| crystal | symmetry | case | method | result |
|---|---|---|---|---|
| PbFI | - | sheet, under an in-plane biaxial strain of +1.5% | r²SCAN | ionization potential 6.95 eV |
| hexagonal bismuth vanadium sulfide BiVS4 | P-6m2 | +2.4% [1-100] uniaxial strain | PBE+D3(BJ) | atomic volume 20.0 Å3/atom |